At the DFT-LDA level, the (11-20) surface plane of AuSn2Sb in R-3m (8.4 Å film) shows a density of states within about 0.2 eV of the Fermi energy of 0.447 states/eV per atom.
At the HSEsol level, the (1 1 0) surface plane of Sc4ZrAg in P4/mmm (9.0 Å film) shows a density of states within about 0.2 eV of the Fermi energy of 0.952 states/eV per atom.
At the HSE06 hybrid DFT level, the (1 1 0) surface plane of Rh5CoAl4 in P4/mmm (4.2 Å film) shows a density of states within about 0.2 eV of the Fermi energy of 0.286 states/eV per atom, a spin polarization P close to the Fermi level of 10.82 % and a maximum site-projected spin moment of 2.489 μB.
According to HSE06 hybrid DFT, PdIn2 in Fm-3m has a density of states within about 0.2 eV of the Fermi energy of 0.323 states/eV per atom and a mean Fermi speed of 13.74 10⁵ m/s.
According to optPBE-vdW, the (10-10) surface plane of Hf3Au2CuAl3 in P-62m (5.8 Å film) has a density of states within about 0.2 eV of the Fermi energy of 0.907 states/eV per atom.
At the r2SCAN meta-GGA level, the (0 1 0) surface plane of Pt3S2Se2Te2 in Cm (7.7 Å film) shows a density of states within about 0.2 eV of the Fermi energy of 0.358 states/eV per atom.
According to HSE06 hybrid DFT, CrAl4 in I4/m has a density of states within about 0.2 eV of the Fermi energy of 0.222 states/eV per atom, a spin polarization P close to the Fermi level of -6.08 % and a maximum site-projected spin moment of 0.883 μB.
At the DFT (PBEsol) level, the (100) surface of Sc2NiIn2Sn4 in Cmmm (8.5 Å film) shows a density of states within about 0.2 eV of the Fermi energy of 0.690 states/eV per atom.